Calculated properties

CsLiCdO$_{2}$(010) surface (P$\bar{1}$), film 16.9 angstroms in thickness / HSEsol / calculated smallest valence-to-conduction band gap at the same k-point: 2.612 eV